Relaxed structures from a DFT study of Ni at the coincidence interface of Ru(0001) with N-terminated TiN(111)

They can include metastable forms and reference structures, such as a clean host or a free molecule. Learned potentials proposed many of the starting structures, and made any amorphous part.

A slab (N52NiRu95Ti39), relaxed in r2SCAN with the first 42 atoms held:
187
Lattice="10.8172 0 0 -5.4086 9.368 0 0 0 32.32" pbc="T T F"
Ti 9.144 0.447 12.426
Ti 2.055 4.119 12.426
Ti -0.004 6.265 12.419
Ti 2.906 6.959 12.419
Ti -2.037 8.423 12.426
Ti 0.85 9.132 12.419
Ti 4.148 1.972 12.506
Ti 7.049 2.635 12.461
Ti -0.861 3.333 12.506
Ti 4.997 4.84 12.461
Ti -2.885 5.514 12.461
Ti 5.874 7.683 12.506
Ti 1.251 1.207 12.551
N 6.66 4.33 13.327
N 5.814 1.442 13.391
N 8.689 2.129 13.389
N 3.739 3.672 13.389
N -1.234 5.041 13.391
N 4.582 6.506 13.391
N -3.267 7.187 13.389
N 2.965 0.698 13.546
N 0.834 2.946 13.546
N 1.654 5.78 13.539
N -0.399 7.939 13.539
N 2.498 8.637 13.539
N 5.362 9.345 13.546
Ru 1.289 4.349 15.199
Ru -1.455 8.971 15.199
Ru 3.919 9.037 15.199
Ru 2.671 1.917 15.264
Ru 5.382 1.933 15.306
Ru 8.087 2.047 15.318
Ru -0.074 2.081 15.264
Ru 3.969 4.234 15.318
Ru 6.66 4.33 15.319
Ru -1.444 4.422 15.306
Ru 2.573 6.64 15.287
Ru 5.222 6.634 15.306
Ru -2.895 6.707 15.318
Ru -0.114 6.713 15.287
Ru -4.252 8.99 15.264
Ru 1.293 9.004 15.287
N 0.007 0.008 6.517
N 2.911 0.729 6.517
N 5.824 1.448 6.506
N 8.743 2.166 6.507
N 0.835 2.884 6.517
N 3.744 3.607 6.507
N 6.66 4.33 6.499
N -1.244 5.047 6.505
N 1.667 5.767 6.503
N 4.581 6.494 6.506
N -3.325 7.216 6.507
N -0.417 7.935 6.503
N 2.502 8.655 6.503
Ti 1.251 7.452 7.243
Ti 4.575 0.246 7.26
Ti 7.489 0.969 7.253
Ti -0.415 1.687 7.272
Ti 2.5 2.409 7.272
Ti 5.41 3.131 7.252
Ti 8.322 3.848 7.252
Ti 0.421 4.567 7.26
Ti 3.335 5.292 7.253
Ti 6.245 6.011 7.252
Ti -1.662 6.728 7.253
Ti 4.165 8.177 7.261
Ti -3.741 8.893 7.272
N 9.162 0.487 8.803
N 1.251 1.207 8.825
N 4.157 1.929 8.804
N 7.077 2.651 8.793
N -0.827 3.363 8.804
N 2.08 4.084 8.803
N 4.997 4.807 8.793
N -2.913 5.531 8.793
N 0.001 6.249 8.787
N 2.918 6.972 8.788
N 5.832 7.698 8.804
N -2.081 8.418 8.803
N 0.834 9.137 8.788
Ti 0.008 0.006 9.947
Ti 2.912 0.732 9.946
Ti 5.809 1.436 9.916
Ti 8.737 2.157 9.917
Ti 0.832 2.884 9.946
Ti 3.739 3.617 9.918
Ti 6.66 4.33 9.888
Ti -1.226 5.04 9.916
Ti 1.672 5.783 9.905
Ti 4.578 6.513 9.916
Ti -3.315 7.215 9.917
Ti -0.405 7.922 9.905
Ti 2.485 8.652 9.905
N 4.577 0.24 11.143
N 7.492 0.962 11.126
N 5.406 3.124 11.11
N 8.33 3.847 11.11
N 0.425 4.572 11.142
N 3.326 5.293 11.126
N 6.242 6.018 11.11
N -1.657 6.735 11.126
N 1.251 7.452 11.138
N 4.159 8.178 11.142
N -0.404 1.688 11.176
N 2.495 2.399 11.176
N -3.747 8.902 11.177
Ru -0.106 0.438 17.335
Ru 2.593 0.417 17.336
Ru 5.294 0.414 17.345
Ru 8.015 0.429 17.341
Ru 1.259 2.764 17.338
Ru -0.086 5.106 17.347
Ru 2.601 5.104 17.337
Ru -1.461 7.455 17.337
Ru 1.249 7.452 17.332
Ru 3.947 7.467 17.346
Ru 3.951 2.749 17.366
Ru -1.436 2.775 17.363
Ru 6.662 2.775 17.371
Ru -2.815 5.112 17.374
Ru 5.308 5.102 17.372
Ru -4.174 7.464 17.365
Ru -0.099 1.99 19.499
Ru 2.602 1.979 19.491
Ru 5.313 1.982 19.492
Ru 8.014 1.992 19.483
Ru -1.456 4.337 19.485
Ru 1.254 4.325 19.472
Ru 3.956 4.321 19.485
Ru 6.658 4.329 19.495
Ru -2.815 6.67 19.485
Ru -0.107 6.67 19.466
Ru 2.602 6.668 19.474
Ru 5.299 6.666 19.485
Ru -4.166 9.013 19.491
Ru -1.461 9.007 19.472
Ru 1.25 9.014 19.465
Ru 3.952 9.018 19.47
Ru -0.105 0.421 21.639
Ru 2.6 0.423 21.638
Ru 5.301 0.418 21.636
Ru 8.008 0.422 21.628
Ru -1.457 2.77 21.632
Ru 1.246 2.768 21.641
Ru 3.95 2.764 21.635
Ru 6.657 2.769 21.638
Ru -2.809 5.107 21.643
Ru -0.104 5.112 21.636
Ru 2.595 5.111 21.633
Ru 5.302 5.11 21.636
Ru -4.166 7.454 21.639
Ru -1.452 7.454 21.637
Ru 1.242 7.451 21.626
Ru 3.952 7.452 21.636
Ru 8.008 1.964 23.746
Ru 1.264 9.021 23.745
Ru 3.932 9.022 23.745
Ru -0.108 1.984 23.767
Ru 2.596 1.986 23.769
Ru 5.302 1.985 23.765
Ru -1.456 4.332 23.776
Ru 1.246 4.327 23.765
Ru 3.947 4.327 23.767
Ru 6.65 4.333 23.779
Ru -2.812 6.671 23.764
Ru -0.11 6.666 23.774
Ru 2.595 6.67 23.763
Ru 5.303 6.665 23.777
Ru -4.158 9.012 23.778
Ru -1.466 9.011 23.775
Ru -0.13 0.411 25.805
Ru 2.598 0.426 25.816
Ru 5.328 0.411 25.802
Ni 8.006 0.423 25.788
Ru 6.676 2.748 25.801
Ru -1.48 2.752 25.803
Ru 1.262 2.778 25.818
Ru 3.931 2.775 25.813
Ru -2.809 5.123 25.816
Ru -0.105 5.112 25.813
Ru 2.595 5.088 25.815
Ru 5.299 5.107 25.812
Ru -4.153 7.445 25.817
Ru -1.471 7.444 25.818
Ru 1.248 7.476 25.801
Ru 3.943 7.476 25.803

A slab (N52NiRu95Ti39, net moment 1.5 μB), relaxed in r2SCAN with the first 42 atoms held:
187
Lattice="10.8172 0 0 -5.4086 9.368 0 0 0 32.32" pbc="T T F"
Ti 9.144 0.447 12.426
Ti 2.055 4.119 12.426
Ti -0.004 6.265 12.419
Ti 2.906 6.959 12.419
Ti -2.037 8.423 12.426
Ti 0.85 9.132 12.419
Ti 4.148 1.972 12.506
Ti 7.049 2.635 12.461
Ti -0.861 3.333 12.506
Ti 4.997 4.84 12.461
Ti -2.885 5.514 12.461
Ti 5.874 7.683 12.506
Ti 1.251 1.207 12.551
N 6.66 4.33 13.327
N 5.814 1.442 13.391
N 8.689 2.129 13.389
N 3.739 3.672 13.389
N -1.234 5.041 13.391
N 4.582 6.506 13.391
N -3.267 7.187 13.389
N 2.965 0.698 13.546
N 0.834 2.946 13.546
N 1.654 5.78 13.539
N -0.399 7.939 13.539
N 2.498 8.637 13.539
N 5.362 9.345 13.546
Ru 1.289 4.349 15.199
Ru -1.455 8.971 15.199
Ru 3.919 9.037 15.199
Ru 2.671 1.917 15.264
Ru 5.382 1.933 15.306
Ru 8.087 2.047 15.318
Ru -0.074 2.081 15.264
Ru 3.969 4.234 15.318
Ru 6.66 4.33 15.319
Ru -1.444 4.422 15.306
Ru 2.573 6.64 15.287
Ru 5.222 6.634 15.306
Ru -2.895 6.707 15.318
Ru -0.114 6.713 15.287
Ru -4.252 8.99 15.264
Ru 1.293 9.004 15.287
N 0.007 0.009 6.517
N 2.911 0.729 6.517
N 5.824 1.448 6.505
N 8.743 2.166 6.507
N 0.835 2.884 6.517
N 3.744 3.607 6.507
N 6.659 4.33 6.499
N -1.245 5.047 6.505
N 1.667 5.767 6.503
N 4.582 6.494 6.505
N -3.325 7.216 6.507
N -0.417 7.935 6.503
N 2.503 8.655 6.503
Ti 1.251 7.452 7.243
Ti 4.575 0.246 7.26
Ti 7.489 0.969 7.253
Ti -0.415 1.687 7.272
Ti 2.5 2.409 7.272
Ti 5.41 3.13 7.252
Ti 8.322 3.847 7.252
Ti 0.421 4.567 7.26
Ti 3.334 5.292 7.253
Ti 6.246 6.011 7.252
Ti -1.662 6.728 7.253
Ti 4.165 8.176 7.26
Ti -3.741 8.892 7.272
N 9.162 0.487 8.803
N 1.251 1.207 8.825
N 4.157 1.929 8.804
N 7.078 2.651 8.793
N -0.827 3.363 8.804
N 2.08 4.084 8.803
N 4.997 4.807 8.793
N -2.913 5.531 8.793
N 0.001 6.249 8.787
N 2.918 6.971 8.787
N 5.832 7.698 8.804
N -2.081 8.418 8.803
N 0.834 9.136 8.787
Ti 0.008 0.005 9.945
Ti 2.913 0.732 9.945
Ti 5.809 1.435 9.916
Ti 8.736 2.157 9.916
Ti 0.832 2.885 9.945
Ti 3.739 3.617 9.917
Ti 6.66 4.33 9.887
Ti -1.226 5.04 9.916
Ti 1.672 5.784 9.905
Ti 4.578 6.514 9.916
Ti -3.315 7.215 9.917
Ti -0.405 7.922 9.904
Ti 2.486 8.652 9.905
N 4.577 0.24 11.143
N 7.492 0.962 11.126
N 5.407 3.124 11.11
N 8.33 3.847 11.11
N 0.425 4.571 11.142
N 3.326 5.293 11.126
N 6.242 6.018 11.11
N -1.657 6.735 11.126
N 1.25 7.452 11.138
N 4.159 8.178 11.142
N -0.403 1.688 11.176
N 2.495 2.4 11.175
N -3.747 8.902 11.176
Ru -0.105 0.435 17.337
Ru 2.594 0.418 17.336
Ru 5.295 0.413 17.346
Ru 8.017 0.429 17.336
Ru 1.26 2.765 17.335
Ru -0.085 5.107 17.347
Ru 2.602 5.104 17.335
Ru -1.46 7.456 17.336
Ru 1.25 7.453 17.338
Ru 3.949 7.47 17.347
Ru -1.437 2.775 17.369
Ru 3.951 2.751 17.364
Ru 6.665 2.775 17.372
Ru -2.814 5.112 17.373
Ru 5.31 5.104 17.373
Ru -4.173 7.465 17.368
Ru -0.093 1.989 19.494
Ru 2.604 1.98 19.49
Ru 5.314 1.983 19.483
Ru 8.011 1.992 19.486
Ru -1.453 4.337 19.485
Ru 1.257 4.327 19.47
Ru 3.958 4.324 19.484
Ru 6.659 4.329 19.492
Ru -2.814 6.671 19.485
Ru -0.104 6.672 19.467
Ru 2.608 6.667 19.469
Ru 5.297 6.667 19.488
Ru -4.164 9.019 19.494
Ru -1.459 9.01 19.47
Ru 1.252 9.02 19.468
Ru 3.954 9.021 19.479
Ru -0.116 0.416 21.627
Ru 2.605 0.428 21.639
Ru 5.305 0.425 21.636
Ru 8.021 0.417 21.616
Ru -1.452 2.77 21.633
Ru 1.252 2.772 21.639
Ru 3.953 2.767 21.631
Ru 6.657 2.769 21.638
Ru -2.805 5.112 21.635
Ru -0.1 5.114 21.633
Ru 2.598 5.11 21.631
Ru 5.305 5.109 21.638
Ru -4.159 7.455 21.634
Ru -1.452 7.455 21.629
Ru 1.249 7.453 21.625
Ru 3.951 7.468 21.622
Ni 3.953 9.014 23.731
Ru -0.108 1.978 23.763
Ru 2.603 1.989 23.771
Ru 5.302 1.989 23.769
Ru 8.017 1.978 23.76
Ru -1.455 4.33 23.765
Ru 1.248 4.33 23.766
Ru 3.952 4.327 23.768
Ru 6.658 4.331 23.77
Ru -2.807 6.673 23.765
Ru -0.103 6.673 23.763
Ru 2.606 6.681 23.759
Ru 5.3 6.682 23.76
Ru -4.17 9.015 23.763
Ru -1.456 9.014 23.767
Ru 1.261 9.014 23.758
Ru -0.118 0.416 25.797
Ru 2.596 0.432 25.813
Ru 5.317 0.428 25.81
Ru 8.027 0.416 25.795
Ru -1.454 2.776 25.792
Ru 1.249 2.761 25.812
Ru 3.955 2.768 25.816
Ru 6.661 2.759 25.808
Ru -2.795 5.117 25.812
Ru -0.112 5.121 25.813
Ru 2.608 5.117 25.81
Ru 5.298 5.116 25.808
Ru -1.452 7.442 25.813
Ru 1.244 7.449 25.791
Ru -4.155 7.451 25.793
Ru 3.952 7.471 25.794
